Calculated properties

| Compound | Space group | Theory | Result |
|---|---|---|---|
| MgHgSe2 | No. 8 | r2SCAN+rVV10 | ΔHf -0.8 eV/atom |
| Sc4Rh2PtGa | R-3m | r²SCAN | reflectivity (450 nm) 30 %; reflectivity (550 nm) 33 %; reflectivity (633 nm) 50 %; reflectivity (650 nm) 53 % |
| Y3NbPd12 | No. 123 | r²SCAN | bare Drude plasma energy 3.32 eV; smallest eigenvalue of the unscreened plasma frequency tensor 3.07 eV; lowest plasmon energy 9.48 eV; opaque-surface solar absorptance α_sol 47 %; T_lum (film thickness 10 nm) 19 %; hyperbolic window width 0.00 eV |
| Ba2InN | No. 63 | r2SCAN+rVV10 | indium electric field gradient (Vzz) 10.9 ×10²¹ V/m²; quadrupole asymmetry parameter for indium 0.40; size of the In NMR quadrupolar coupling CQ 204 MHz; highest ν_NQR(In) 33.5 MHz; nitrogen electric field gradient (Vzz) 0.44 ×10²¹ V/m²; quadrupole asymmetry parameter for nitrogen 0.87 |
| Sc2Rh4ZnSn | R-3m | r²SCAN | NN Sc–Rh separation 2.63 Å; NN Rh–Zn separation 2.70 Å; NN Rh–Sn separation 2.73 Å |
| CaAu2Ge2 | No. 139 | r²SCAN | bare plasma frequency ωpl 5.85 eV; square root of the mean-square Fermi velocity 9.81 ×10⁵ m/s; product of electrical resistivity ρ and carrier mean free path λ 14.3 ×10⁻¹⁶ Ω m²; minimum unscreened plasma frequency 5.26 eV; maximum plasma frequency 6.89 eV; resistivity × MFP along the best axis 10.9 ×10⁻¹⁶ Ω m² |
| FrPH | No. 1 | r2SCAN+rVV10 | NN P–H separation 1.45 Å; NN Fr–H separation 3.00 Å |
| Ag3RhF7 | No. 8 | HSE06 | calculated minimum direct band gap 0.40 eV |